First-principles data

When orthorhombic Sr3Cu4As4 (strontium copper arsenide) in Immm is calculated with r2SCAN, the volume is 19.8 Å³ per atom.

We ran r2SCAN+rVV10 on rhombohedral Pb3Ta4O13 (lead tantalum oxide) in R3m and found that its volume is 14.7 Å³ per atom.